Calculated properties

r²SCAN predicts that Zr₃FeAu (Fmmm, No. 69) has a modulus of the Fe atomic spin moment with SO coupling of 0.35 μB.

r²SCAN predicts that Ti₂Ta₆W (P3̄m1, No. 164) has a modulus of the Ti atomic spin moment with SO coupling of 0.26 μB.

r²SCAN gives BiTiSe₂ (P2/c, No. 13) a modulus of the Ti atomic spin moment with SO coupling of 0.00 μB.

r2SCAN+rVV10 gives NbTe2 (R3m) a modulus of the Nb atomic spin moment with SO coupling of 0.59 μB and a total spin moment M_spin with spin–orbit coupling (SOC) of 0.83 μB per formula unit.

r2SCAN+rVV10 predicts that Na₆AuBr₈ (I4/mmm, No. 139) has a modulus of the Au atomic spin moment with SO coupling of 0.40 μB.

r²SCAN predicts that LiSr2PtO6 (P21/c) has a modulus of the Pt atomic spin moment with SO coupling of 0.71 μB and a modulus of the O atomic spin moment with SO coupling of 0.20 μB.

r²SCAN gives BaCoCm2S5 (I4/mcm) a modulus of the Co atomic spin moment with SO coupling of 2.26 μB and a size of the spin moment μ_S per curium atom with spin-orbit interaction included of 6.53 μB.

r2SCAN+rVV10 predicts that K₄CeU₃S₈ (R3̄m, No. 166) has a modulus of the Ce atomic spin moment with SO coupling of 1.05 μB, a modulus of the U atomic spin moment with SO coupling of 2.42 μB and a total spin moment M_spin with spin–orbit coupling (SOC) of 9.66 μB per formula unit.

r²SCAN gives AgBi6O4(PO4)4 (P-1) a modulus of the Ag atomic spin moment with SO coupling of 0.46 μB and a total spin moment M_spin with spin–orbit coupling (SOC) of 0.99 μB per formula unit.

r2SCAN+rVV10 gives FrGdZnTe₃ (Cmcm, No. 63) a modulus of the Gd atomic spin moment with SO coupling of 6.99 μB.

r²SCAN gives CoPd₂Sn₄ (R3̄m, No. 166) a modulus of the Co atomic spin moment with SO coupling of 1.14 μB.

r²SCAN gives MoPd₃Pt₄ (I4/mmm, No. 139) a modulus of the Mo atomic spin moment with SO coupling of 0.20 μB and a total spin moment M_spin with spin–orbit coupling (SOC) of 0.26 μB per formula unit.

r²SCAN predicts that Hf₂TiAlN (P4/mmm, No. 123) has a modulus of the Ti atomic spin moment with SO coupling of 0.42 μB.

r2SCAN+rVV10 predicts that Tl₃Bi₃NpS₈ (R3̄m, No. 166) has a modulus of the Np atomic spin moment with SO coupling of 2.80 μB.

r2SCAN+U gives K2USbO6 (Fm-3m) a modulus of the U atomic spin moment with SO coupling of 0.83 μB.

r²SCAN gives Ti₂TaVC₄ (P2/m, No. 10) a modulus of the V atomic spin moment with SO coupling of 0.29 μB and a total spin moment M_spin with spin–orbit coupling (SOC) of 0.37 μB per formula unit.